DFT results

Task: estimate the DFT-r2SCAN result for NiTi(PO4)2 (C2/m).
Answer: net magnetic moment 0.00 μB per atom

Task: estimate the DFT-r2SCAN result for YNi2P2 (I4/mmm).
Answer: net magnetic moment 0.00 μB per atom